## clean (110) surface of molybdenum, surface Mo atom (bonded to 10 Mo, and to C of the adsorbate; 0.1 Å above the adsorbate-free surface's top heavy atom) beside intact adsorbed HCHO, adsorbed at an areal density of 0.89/nm²
r²SCAN on r²SCAN+rVV10 geometries results
ground-state q_Bader(Mo): 0.15 e
Mo Bader charge (core-hole state, incl. hole charge): -0.29 e

## aminated m-HfO2(001) with 3.8 bridging NH2/nm² and 3.8 bridging OH/nm², Mo atom (bonded to 2 O and 2 Cl, and to O of the surface) of intact adsorbed MoO2Cl2, adsorbed at an areal density of 0.95/nm²
r²SCAN on r²SCAN+rVV10 geometries results
remark: the surface is metastable, as it has a lower form
ground-state q_Bader(Mo): 2.55 e